CdHg₃STe₃ (Amm2, orthorhombic), Ag substitutional on Cd, 1-in-4 replacement / PBEsol / substitution energy: 1.0 eV
Mo₂Ru₄CuAl intermetallic (R3̄m, rhombohedral), (112̄0) surface, 4.3 Å thick film / HSE06 / theoretical band gap: 0.0 eV